DFT results

With transition-state theory on rev-vdW-DF2//r2SCAN+rVV10, we obtain for the etch step (*O)SiF3 + CH2F2(g) → *OCH2F + SiF4(g) (CH2F2 breaking the last Si-O back bond; once the site has reacted with 2 HF) on amorphous SiO2 with a surface OH concentration of 4.1 × 10¹⁴ cm⁻² (Si center with bond distances of 1.56, 1.57 and 1.57 Å to F and 1.60 Å to O before reaction, 1.60 Å bond cleaved, 1.45 nm² simulation cell) (remark: r2SCAN+rVV10 missed its lab check on barriers; one patch of a glass that a learned potential made; one site of one small amorphous model; the surface is metastable, as it has a lower form) a log10 of the reaction rate per free site in s⁻¹ from the gas phase at 1 Torr and 25 °C of -27.7, a log10 of the reaction rate per free site in s⁻¹ from the gas phase at 1 Torr and 250 °C of -15.3, a log10 of the reaction rate per free site in s⁻¹ from the gas phase at 1 Torr and 600 °C of -8.5, a decadic logarithm of the barrier-crossing rate constant in s⁻¹ from the adsorbed state at 25 °C of -21.2, a decadic logarithm of the barrier-crossing rate constant in s⁻¹ from the adsorbed state at 250 °C of -7.3 and a decadic logarithm of the barrier-crossing rate constant in s⁻¹ from the adsorbed state at 600 °C of 0.2.
With transition-state theory on RPBE//r2SCAN+rVV10, we obtain for the reaction AsH3(g) → AsH2* + H* (dissociative adsorption) at the two atoms of one dimer (bare Si and bare Si) on clean Si(001)-2×1 at an in-plane strain of +3.0% (cell cross-section 2.51 nm² parallel to the surface) (remark: r2SCAN+rVV10 missed its lab check on barriers) a log10 of the reaction rate per free site in s⁻¹ from the gas at 1 Torr and 400 °C of 1.8, a log10 of the reaction rate per free site in s⁻¹ from the gas at 1 Torr and 600 °C of 2.0, a log10 of the reaction rate per free site in s⁻¹ from the gas at 1 Torr and 800 °C of 2.1, a log10 of the reaction rate per free site in s⁻¹ from the gas at 1 Torr and 1000 °C of 2.3, a log k (base 10, s⁻¹) referenced to the adsorbed state, T = 400 °C of 9.5 and a log k (base 10, s⁻¹) referenced to the adsorbed state, T = 600 °C of 10.2.